Calculated properties

HSE06 run on oxygen vacancy with incorporated nitrogen near the interface between amorphous SiO₂ and the amorphous InGaZnO₄ beneath it, depth in a-InGaZnO₄ = 2.2 Å, relative to interface 2 (remark: one site in one model; a metastable level; the glass itself may hold the carrier; includes a wider rearrangement of the stack; an unsure charge correction; this method missed its lab check) finished: transition level above valence band of amorphous InGaZnO4 (+2/+1) = 1.88 eV
TASK run on oxygen vacancy with incorporated sulfur near the interface between amorphous Al₂O₃ and the amorphous InGaZnO₄ beneath it, depth in a-Al₂O₃ = 0.6 Å, relative to interface 1 (remark: one site in one model; a metastable level in HSE06; the glass itself may hold the carrier; the passivant doesn't stay bonded at the defect; includes a wider rearrangement of the stack; an unsure charge correction; its depth differs with its charge; the same calculation in HSE06 missed its lab check) finished: transition level above valence band of amorphous InGaZnO4 (+6/+5) = 0.71 eV